DFT results

In experiments on TaN (phase not stated), the work function is 4.3 eV (film, approximate, gate metal).
Q: What does PBE give for the θ-tantalum nitride(112̄0) surface (4.4 Å film)?
A: The WF is 4.20 eV.

Task: estimate the PBEsol result for substitutional Pb on the Sc site in a sheet of GeSc₂Te₄ (1 in 8) (remark: doubtful).
Answer: WF 5.40 eV

Q: What does PBE give for the Cu₃Sn(101̄0) surface (P6₃/mmc) (9.7 Å film)?
A: The WF is 4.32 eV.

Task: estimate the r2SCAN result for a sheet of HfSeTe (P-3m1) (4 layers).
Answer: WF 4.85 eV

Task: estimate the PBEsol result for the Bi₂Se(101̄0) surface (P3̄m1) (10.8 Å film).
Answer: WF 4.21 eV

Q: What does PBEsol give for the (001) surface of MnS2 (Pa-3) (8.2 Å film) (remark: doubtful)?
A: The WF is 4.74 eV.

Task: estimate the revTPSS result for a neutral Sb-on-S antisite defect in a sheet of GeSb₂STe₃ (28-atom cell) (remark: doubtful).
Answer: WF 4.57 eV

Task: estimate the PBEsol result for the Ni₃In₂Sb₂(001) surface (C2/m) (5.0 Å film).
Answer: WF 4.29 eV

Q: What does PBEsol give for the ScNbC₂(112̄0) surface (R3̄m) (4.8 Å film)?
A: The WF is 3.84 eV.

Q: What does PW91 give for the (11-20) surface of CoCu (P-6m2) (6.1 Å film)?
A: The WF is 4.15 eV.

Task: estimate the PBE result for the (110) surface of Li2CuGe (F-43m) (4.2 Å film).
Answer: WF 3.19 eV

Q: What does PBEsol give for the W₃Mo₂(100) surface (C2/m) (3.5 Å film)?
A: The WF is 4.30 eV.

Task: estimate the PBE result for the SnGe(100) surface (Fmmm) (5.5 Å film).
Answer: WF 4.02 eV

Task: estimate the PBE result for a (111) slab of gold (about 12 Å thick, with Ni for the outermost Au).
Answer: WF 4.76 eV

Q: What does PBE give for a (110) slab of Fe₃Ga (about 8 Å thick)?
A: The WF is 4.68 eV.

Task: estimate the r2SCAN result for the ZrMoN₂(112̄0) surface (P6̄m2) (8.9 Å film).
Answer: WF 3.73 eV